Simulation summary

Formula	Space group	Case	Theory	Remark	Surface energy σ [J/m^2]
(110)-oriented rock-salt lead telluride surface	-	7.0-Å-thick slab	PET-MAD-S 1.6 (machine-learned potential)	-	0.52
(11-20)-oriented TiClF surface	P6$_{3}$/mmc, #194	8.1-Å-thick slab	r2SCAN	doubtful: it includes the strain energy of another functional's geometry	-0.37
(11-20)-oriented TaGe$_{2}$Sb surface	R3m, #160	7.3-Å-thick slab	PBEsol	-	0.78
tetragonal TlInTe2	I4/mcm	(101) surface, 10.9 Å film	LDA	doubtful: it includes the strain energy of another functional's geometry	0.43
(111)-oriented fluorite cadmium fluoride surface	Fm-3m, #225	12.5-Å-thick slab	revTPSS	doubtful: it includes the strain energy of another functional's geometry	0.32
(001)-oriented Ti$_{2}$Pd$_{3}$ surface	Cmcm, #63	4.6-Å-thick slab	PBEsol	-	1.74
(100)-oriented rutile-type rhodium dioxide surface	-	8.9-Å-thick slab	SevenNet-l3i5 (machine-learned potential)	-	1.47
(100)-oriented alpha-cadmium sulfate surface	-	13.0-Å-thick slab	PBEsol	-	0.39
(001)-oriented Ta$_{2}$CrSi$_{6}$ surface	C222, #21	19.4-Å-thick slab	PBEsol	doubtful	2.43
(100)-oriented VCoCu surface	I4mm, #107	4.5-Å-thick slab	MACE-MPA-0 (machine-learned potential)	-	2.27
Nb3S4	P63/m	(0001) surface, 8.4 Å film	SevenNet-0 (machine-learned potential)	-	0.82
AgPbSn	Fmmm	(110) surface, 9.9 Å film	MACE-MPA-0 (machine-learned potential)	-	0.40